Computed values

crystal	system	method	remark	result
Si(111) with a full layer of F, one on each top Si atom	etch step (*Si)3Si• + COF2(g) → (*Si)3SiF + COF(g) (the dangling bond taking F from COF2), 1.15 nm² slab cell	HSE06-D3(BJ)//r²SCAN+rVV10	not checked against measurements	binding energy of the reactant on the surface before reaction (negative if bound) -0.25 eV; reaction energy ΔE = E(separated products) − E(separated reactants) -0.25 eV; E(adsorbed products) − E(separated reactants) -0.36 eV; E_des of the gaseous product 0.12 eV
α-cristobalite SiO2(101) with 4.9 single silanols per nm²	reaction O-H* + HfCp(NMe2)3 → O-Hf(NMe2)3* + CpH (first ligand exchange), 1.63 nm² cell	ωB97M-V//r²SCAN+rVV10	not checked against measurements	pre-reaction adsorption energy, negative when bound -1.10 eV; reaction energy at the most stable site found, from separated reactants to separated products -0.99 eV